DFT results

Ti (Fm-3m) by PBEsol => density of states within about 0.2 eV of the Fermi level 1.653 states/eV per atom, mean Fermi velocity 3.545 10⁵ m/s, shear modulus (Hill average) 37.11 GPa, Young's modulus (Hill average) 100.5 GPa, Poisson's ratio (Hill average) 0.354, longitudinal speed of sound in a polycrystal 5.867 km/s; vs experiment: Ti (P63/mmc): shear modulus = 45 GPa (298 K, annealed), Young's modulus = 107 GPa (>99% pure), Poisson's ratio = 0.32 (298 K), longitudinal speed of sound = 5.99 km/s (298 K)
cubic CeGa (Pm-3m) by r²SCAN => density of states within about 0.2 eV of the Fermi level 0.411 states/eV per atom, mean Fermi velocity 3.109 10⁵ m/s, spin polarisation near the Fermi level 21.50 %, largest spin moment on one atom 0.843 μB, energy relative to the Cmcm structure -12.95 meV/atom
SmSeF (R-3m) by SOGGA => density of states within about 0.2 eV of the Fermi level 2.678 states/eV per atom, spin polarisation near the Fermi level 99.83 %, largest spin moment on one atom 5.183 μB
HfTaW2C4 (C2/m), -0.8% biaxial strain in the (001) plane by OFR2 => density of states within about 0.2 eV of the Fermi level 0.212 states/eV per atom, energy relative to the unstrained cell 3.517 meV/atom, mean in-plane stress, positive in tension -5.943 GPa
trigonal TiPt2SSe5 (P3m1), +3% biaxial strain in the (0001) plane, other dimensions held by rev-vdW-DF2 => density of states within about 0.2 eV of the Fermi level 0.283 states/eV per atom, energy relative to the unstrained cell 20.49 meV/atom, mean in-plane stress, positive in tension 5.030 GPa
rhombohedral V6C3B (R3), on the lattice of V6C3N by vdW-DF-C09 => density of states within about 0.2 eV of the Fermi level 0.523 states/eV per atom
cubic NiZnAs (F-43m) by LDA => density of states within about 0.2 eV of the Fermi level 0.391 states/eV per atom, mean Fermi velocity 7.338 10⁵ m/s
tetragonal PdIn5 (P4/mmm), +1.5% uniaxial strain along [110], other dimensions held by r²SCAN => density of states within about 0.2 eV of the Fermi level 0.367 states/eV per atom, energy relative to the unstrained cell 1.332 meV/atom, uniaxial stress, positive in tension 1.080 GPa
hexagonal PuIn2 (P6/mmm) by rev-vdW-DF2 (remark: not the ground state) => density of states within about 0.2 eV of the Fermi level 2.453 states/eV per atom, mean Fermi velocity 1.508 10⁵ m/s, spin polarisation near the Fermi level 74.92 %, largest spin moment on one atom 5.427 μB
triclinic Ag5Cd2 (P-1) by PBEsol => density of states within about 0.2 eV of the Fermi level 0.290 states/eV per atom
La3Zn2Sn2 (Immm) by vdW-DF => density of states within about 0.2 eV of the Fermi level 0.856 states/eV per atom
tetragonal SrPt2AlGe (P4/nmm), on the lattice of SrPt2SnGe by PBEsol => density of states within about 0.2 eV of the Fermi level 0.573 states/eV per atom